[DFT-PBEsol] Li2HPS4 [No. 1], uniaxially strained by -1% along [100]: theoretical bandgap energy = 2.60 eV
[HISS] IrMn [No. 123], ε_biax = +0.5% in the (001) plane: theoretical bandgap energy = 0.00 eV
[r2SCAN0] MgPb3S2SeTe [No. 107]: theoretical bandgap energy = 2.16 eV
[HISS] IrSeBr [Pmmn]: theoretical bandgap energy = 1.32 eV
[rev-vdW-DF2] Ge8SiC7 [No. 156], under biaxial strain of +1.6% in the (0001) plane, other dimensions fixed: theoretical bandgap energy = 0.00 eV
[GW (G0W0 from PBE)] ZrPtS4 [No. 10]: theoretical bandgap energy = 1.43 eV
[DFT-HSE06] MnFe3Al4 [No. 123] (remark: doubtful: it relaxed to a cell whose proportions differ from the given one's by over 8%): theoretical bandgap energy = 0.00 eV
[DFT-HSE06] Li2AgAsI6 [No. 148], at 4 gigapascals: theoretical bandgap energy = 2.52 eV
[r2SCANh] Hf2SnS4Se2 [No. 156], ε_biax = +1.5% in the (0001) plane: theoretical bandgap energy = 1.54 eV
[DFT-r2SCAN] BiVF6 [No. 148] (remark: doubtful: it relaxed to a cell whose proportions differ from the given one's by over 8%): theoretical bandgap energy = 0.97 eV
[r2SCAN50] ordered Ba0.25Ca0.75MgBiH [No. 107]: theoretical bandgap energy = 2.34 eV
[HSE06+D3] C2H4S2 [No. 33], at 4.5 gigapascals: theoretical bandgap energy = 2.64 eV
[GW (G0W0 from r2SCAN)] Bi2Sb4SeTe8 [Cm]: theoretical bandgap energy = 0.57 eV
[PBEsol0] YInCl6 [No. 12]: theoretical bandgap energy = 5.77 eV
[DFT-HSE06] AgAlO2 [P63/mmc], +1.2% biaxial strain in the (11-20) plane: theoretical bandgap energy = 2.77 eV; vs experimental value: unstrained AgAlO2 (β, cristobalite type): band gap 2.83 eV
[GLLB-SC] Ga6AsP5 [No. 21], uniaxially strained by -0.8% along [010]: theoretical bandgap energy = 2.30 eV
[DFT-r2SCAN] In3BN2P2 [No. 156]: theoretical bandgap energy = 0.00 eV
[DFT-HSE06] Rh4NiAl5 [No. 123], using the Co4NiAl5 cell parameters: theoretical bandgap energy = 0.00 eV
[WC] Pd5Si [C2/m]: theoretical bandgap energy = 0.00 eV
[DFT-PBEsol] Ta3Ni4 [I4/mmm], +2% uniaxial strain along [100]: theoretical bandgap energy = 0.00 eV
[DFT-PBEsol] Co2AlSi2 [No. 164], ε_biax = -2% in the (0001) plane: theoretical bandgap energy = 0.00 eV
[DFT-HSE06] BaCu2SiSe4 [No. 23], uniaxially strained by +0.8% along [100]: theoretical bandgap energy = 1.73 eV; vs experimental value: unstrained BaCu2SiSe4 (trigonal): band gap 2.62 eV (single crystal)
[DFT-HSE06] Ca2ZnNSb [No. 11], under biaxial strain of +1% in the (100) plane, other dimensions fixed: theoretical bandgap energy = 0.94 eV
[DFT-PBEsol] TiNiAl6 [No. 5], -2.4% uniaxial deformation along [100], cell otherwise fixed: theoretical bandgap energy = 0.00 eV